First-principles data

r2SCAN predicts that cleavage along a (111) plane doped with Ni at Rh sites in Rh (Fm3̄m) (4.0 Ni atoms/nm² (1 per 4 primitive surface cells), charge-neutral supercell, cleaved between atomic layers 2.19 Å apart) (remark: r2SCAN probably overstates the clean faces' magnetism) has a decohesion energy without relaxation at a separation of 0.25 Å beyond the equilibrium interplanar spacing of 0.429 J/m2, a decohesion energy without relaxation at a separation of 0.45 Å beyond the equilibrium interplanar spacing of 1.063 J/m2, a decohesion energy without relaxation at a separation of 0.65 Å beyond the equilibrium interplanar spacing of 1.719 J/m2, a decohesion energy without relaxation at a separation of 0.9 Å beyond the equilibrium interplanar spacing of 2.440 J/m2, a decohesion energy without relaxation at a separation of 1.4 Å beyond the equilibrium interplanar spacing of 3.446 J/m2 and a decohesion energy without relaxation at a separation of 2.2 Å beyond the equilibrium interplanar spacing of 4.165 J/m2.

HSE06 on r2SCAN geometries predicts that one Au interstitial in organosilicate glass (SiCOH) with one CH3 per Si (defect charge +1, E_F at mid-gap, mean over cells (lowest-energy site in each)) (remark: not checked against measurements; the glass is a bond-switching model) has a solution energy relative to an isolated Au atom of 0.33 eV.